Crystal, Case, Method, ¹¹⁵In nuclear quadrupole coupling constant [MHz], Electric field gradient asymmetry parameter, N↑ − N↓ in the atom's Voronoi cell [electrons], s-orbital spin population in the atom's PAW sphere [electrons], Atomic p spin population ρp (PAW sphere) [electrons], d-orbital spin population in the atom's PAW sphere [electrons]
cubic indium oxide, "Tc incorporated on the In sublattice, charge +3, spin 1/2, on the In site with 6 O at a mean 2.19 Å, about C2 symmetry, nucleus: In with 6 O at 2.10 to 2.34 Å, 3.4 Å from the atom with the most spin, mean of 2 alike", HSE06, 146, 0.75, 0.008, 0.004, 0.004, 0.001